[r2SCAN+rVV10] amorphous SiO2 surface with a coverage of 4.1 OH/nm², etch step (*O)3SiF + SF4(g) → (*O)2SiF2 + *OSF3 (SF4 breaking the Si-O back bond), at the Si that starts bonded to F at 1.58, O at 1.60, O at 1.61 and O at 1.63 Å, whose 1.60 Å bond breaks, 1.45 nm² cell (remark: one patch of a glass that a learned potential made; one site of one small amorphous model; the reference surface relaxed to a lower form; the surface is metastable, as it has a lower form): highest occupied level of the slab relative to the vacuum level before reaction = -8.31 eV, pre-reaction lowest unoccupied energy level of the slab with respect to vacuum = -2.09 eV, dipole change Δμ per cell along the outward surface normal (adsorbed-product state minus starting surface) = 0.36 e Å
[r2SCAN+rVV10] (2×1)-reconstructed Si(100) with each dimer capped by one OH and one H (OH groups all on the same side of the row), 1.18 nm² cell: highest occupied level of the slab relative to vacuum = -4.92 eV, lowest unoccupied state of the slab, referenced to vacuum = -3.38 eV
[r2SCAN+rVV10] a-Si3N4 with coverages of 4.3 nm⁻² for F and 4.3 nm⁻² for NH, etch step (*N)3SiF + F2(g) → (*N)2SiF2 + *NF (F2 breaking the Si-N back bond), at the Si that starts bonded to F at 1.58, N at 1.73, N at 1.77 and N at 1.80 Å, whose 1.80 Å bond breaks, 1.16 nm² cell (remark: one patch of a glass that a learned potential made; one site of one small amorphous model; the surface is metastable, as it has a lower form): highest occupied level of the slab relative to the vacuum level before reaction = -6.24 eV, pre-reaction lowest unoccupied energy level of the slab with respect to vacuum = -2.20 eV
[r2SCAN+rVV10] H-capped 4H-SiC(000-1), neutral O atom on C's site, 0.98 nm² cell (remark: includes a rearrangement of the surface; its k-points omit Γ, so the gap may be too wide): highest occupied level of the slab (with O in the top atomic layer, relative to vacuum) = -4.42 eV, lowest unoccupied level of the slab (with O in the top atomic layer, relative to vacuum) = -1.29 eV, highest occupied level of the slab (with O in the third atomic layer, relative to vacuum) = -1.87 eV, lowest unoccupied level of the slab (with O in the third atomic layer, relative to vacuum) = -0.72 eV
[r2SCAN+rVV10] OH-terminated amorphous HfO2 (6.7 OH nm⁻²), inhibitor layer of isopropanol (bound by iPrOH + OH* → C3H7O* + H2O), 1.19 nm² cell, 0.8 molecules per nm² (remark: one patch of a glass that a learned potential made): highest occupied level of the slab relative to vacuum = -5.60 eV, lowest unoccupied state of the slab, referenced to vacuum = -1.25 eV
[r2SCAN+rVV10] Ge(100)-(2×1), with one H on each dimer atom, etch step (*Ge)2(*GeH)GeF + HF(g) + H2O(g) → (*Ge)2GeF2 + *GeH2 + H2O(g) (HF breaking the Ge-Ge dimer bond, with H2O as the proton's relay), 1.28 nm² cell (remark: its k-points omit Γ, so the gap may be too wide): highest occupied level of the slab relative to the vacuum level before reaction = -5.22 eV, pre-reaction lowest unoccupied energy level of the slab with respect to vacuum = -3.83 eV, position of the slab's highest occupied electronic level after the step and loss of any gaseous product (vacuum level set to zero) = -5.26 eV
[HSE06//r2SCAN+rVV10] initially bare monoclinic ZrO2(-111), after replacing 1.5 O per nm² by 2 Br each, 1.33 nm² cell: valence band maximum of the slab relative to vacuum = -7.52 eV, absolute conduction band edge energy of the slab (vacuum scale) = -3.14 eV